r2SCAN predicts that monoclinic MgSbF<sub>5</sub> (P2<sub>1</sub>/c) has a shear modulus of 29 GPa and a Young's modulus of 73 GPa.
r2SCAN gives the (210) facet of cubic SrNiSi (P2<sub>1</sub>3) (slab: large) an adsorption energy of H by r2SCAN of -0.80 eV, an adsorption energy of N by r2SCAN of -1.20 eV and an adsorption energy of H less that of N by r2SCAN of 0.40 eV.
r2SCAN predicts that Cs2Ba2TiNb2O10 (Cmcm) has a volume of 15.7 Å³/atom.
HSE06 gives Al2SnSi2O8 (P-3) a computed band gap of 4.97 eV.
HSEsol gives monoclinic Ag<sub>5</sub>ZnBeAl<sub>5</sub>Te<sub>12</sub> (C2) an energy of formation of -0.46 eV/atom.
DD-RSH-CAM with spin-orbit coupling gives orthorhombic Zn<sub>2</sub>(N<sub>3</sub>)N (Pna2<sub>1</sub>) a computed band gap of 4.92 eV.
r2SCAN predicts that orthorhombic CdSeS (Pmn2<sub>1</sub>) has a binding energy of a hydrogen-like acceptor of 67.6 meV, an orbital radius of a hydrogen-like acceptor of 7.0 Å, a binding energy of a hydrogen-like donor of 37.2 meV, an orbital radius of a hydrogen-like donor of 13.2 Å and a static permittivity that screens a point charge of 14.4.
r2SCAN gives cubic K<sub>2</sub>PaSbO<sub>6</sub> (Fm-3m) a shear modulus of 88 GPa and a Young's modulus of 224 GPa.
r2SCAN predicts that Ni6IrSb (Fm-3m) has an energy of formation of -0.01 eV/atom.
r2SCAN+U ΔSCF, scaled to measurement predicts that Li3Ca2PN4 (C2/m) has an estimated energy of Ce³⁺'s lowest 4f-5d absorption of 1.46 eV.
r2SCAN gives the (301) facet of tetragonal TaW<sub>2</sub>B<sub>2</sub> (P4/mbm) a surface energy of 3.01 J/m2.
HSE06 predicts that cubic Zr<sub>3</sub>Pt<sub>3</sub>Sb<sub>4</sub> (I-43d) has a computed least direct gap of 1.37 eV.
r2SCAN predicts that tetragonal CuGaSi<sub>2</sub>P<sub>4</sub> (I-42m) has an electronic permittivity by r2SCAN of 11.12.
r2SCAN predicts that the (100) facet of tetragonal NaGdSi<sub>2</sub>N<sub>4</sub> (I-4) has an ionization energy of 4.24 eV.
r2SCAN gives monoclinic Co<sub>3</sub>NiAlSi<sub>3</sub> (Pm) (remark: the magnetic order is undecided) a net moment of 0.18 μB/atom.
r2SCAN predicts that the (10-11) facet of hexagonal WCo<sub>5</sub> (P6<sub>3</sub>/mmc) has a work function of 4.78 eV.
r2SCAN gives orthorhombic Y<sub>2</sub>Hf<sub>3</sub> (Pbcm) a volume of 27.0 Å³/atom.
r2SCAN+U predicts that tetragonal CrNbO<sub>4</sub> (I4<sub>1</sub>md) has a density of 5.30 g/cm³ and an energy above competing phases of 8 meV/atom.
r2SCAN gives monoclinic Er<sub>2</sub>SiO<sub>5</sub> (P2<sub>1</sub>/c) a shear modulus of 60 GPa and a Young's modulus of 159 GPa.
HSE06 predicts that rhombohedral Rb<sub>14</sub>Si<sub>4</sub>Te<sub>3</sub>F<sub>24</sub> (R3) has a computed least direct gap of 3.42 eV and a computed band gap with spin-orbit coupling of 3.20 eV.
the study of doping limits (r2SCAN+rVV10, against HSE06's band edges) gives chalcopyrite LiGaTe<sub>2</sub> a n-type doping limit below the conduction-band bottom of 0.90 eV.
r2SCAN gives trigonal K<sub>2</sub>Cu<sub>3</sub>Si<sub>4</sub>O<sub>8</sub>Te<sub>2</sub> (P-3m1) an energy of formation of -1.99 eV/atom.
HSE06 predicts that orthorhombic Rb<sub>3</sub>ScAs<sub>2</sub> (Ibam) has a computed least direct gap of 1.19 eV and a computed band gap with spin-orbit coupling of 1.18 eV.
r2SCAN+rVV10 gives orthorhombic Ba<sub>7</sub>Ag<sub>8</sub>C<sub>32</sub> (Pmmm) an energy of formation of -0.12 eV/atom.